First-principles data

r²SCAN+rVV10 run on orthorhombic Be4PoSe3 [#25] finished: magnetic moment = 0.0 μB per atom
hybrid DFT (HSE06) run on hexagonal ordered Rb0.5Li0.5ScO2 [#194] finished: magnetic moment = 0.0 μB per atom